Calculated properties

Compound & Symmetry & Method & Remark & Result \\
\hline
BiSc6O12 & R-3 & r²SCAN & - & density ρ 4.98 g/cm3; signed distance to the hull of all other phases (positive above) 73 meV atom⁻¹; energy of cohesion 6.33 eV/atom; DOS(E$_{F}$) 0.38 per eV per atom \\
Ta3SeI7 & P63mc & r2SCAN+rVV10 & - & volume per atom 30.9 Å^3/atom \\
trigonal Ca$_{7}$TiRu$_{16}$O$_{48}$ & P31m & r²SCAN & - & modulus of rigidity (G) 46 GPa; Young's modulus (Y) 121 GPa \\
trigonal SrCd$_{2}$P$_{2}$ & P$\bar{3}$m1 & HSE06 with spin-orbit coupling where it matters, averaged at 300 K, over all directions & - & average hole effective mass (HSE06) 0.47 m_e \\
orthorhombic Ga$_{2}$AlN$_{3}$(010) surface & Cmc2$_{1}$ & r²SCAN & - & surface energy per unit area 2.04 J/m2 \\
orthorhombic FeCoB(113) surface & Fmmm & r²SCAN & - & surface energy per unit area 2.64 J/m2 \\
tetragonal Rb$_{16}$PbHg$_{7}$F$_{32}$(201) surface & P4/mmm & r²SCAN & perhaps lowered by a distortion & surface energy per unit area 0.22 J/m2 \\
orthorhombic BaTe$_{2}$O$_{6}$ & Cmcm & HSE & - & smallest vertical energy difference, up to 5 eV, between the electron band and the next band near the conduction band edge in HSE06 1.50 eV \\